Computed values

Q: What does PET-MAD corrected by r²SCAN+U, by classical dynamics give for La8Co3Ga5O24 (R-3) (element: O, temperature: 1200, vacancies: 2) (remark: an upper limit)?
A: The log₁₀ D*(O) (value or upper bound, 1200 K, 2% O vacancies, MD with a DFT-corrected MLIP) is -7.07 cm²/s and the log₁₀ σ_O (ionic, 1200 K, 2% of O sites vacant, value or upper limit) is -1.58 log₁₀ of S/cm.

Q: What does PET-MAD corrected by r²SCAN+U, by classical dynamics give for La2MgNiO6 (R-3, rhombohedral) (element: O, temperature: 1200, vacancies: 2) (remark: an upper limit)?
A: The log₁₀ D*(O) (value or upper bound, 1200 K, 2% O vacancies, MD with a DFT-corrected MLIP) is -8.31 cm²/s and the log₁₀ σ_O (ionic, 1200 K, 2% of O sites vacant, value or upper limit) is -2.83 log₁₀ of S/cm.

Task: estimate the PET-MAD corrected by r²SCAN+U, by classical dynamics result for Bi2CoAlO6 (R3, rhombohedral) (element: O, temperature: 1200, vacancies: 2).
Answer: log₁₀ D*(O) (value or upper bound, 1200 K, 2% O vacancies, MD with a DFT-corrected MLIP) -7.00 cm²/s, log₁₀ σ_O (ionic, 1200 K, 2% of O sites vacant, value or upper limit) -1.35 log₁₀ of S/cm and activation energy of oxygen self-diffusion with 2% vacancies on the oxygen sublattice from molecular dynamics with a DFT-corrected interatomic potential 0.64 eV